Task: estimate the PBEsol on r²SCAN+rVV10 geometries result for a substrate-free ultrathin film of anatase-type TiO2 (parent space group I41/amd, (001) orientation, 6 cation layers) (bare slab, in-plane cell relaxed, areas from the unrelaxed cell) (remark: not checked against measurements; these methods wrongly put other TiO2 phases below rutile).
Answer: total energy minus that of the bulk rutile (P42/mnm) phase 186.2 meV per cation and bulk energy of the corresponding polymorph with respect to rutile (P42/mnm) -63.4 meV per cation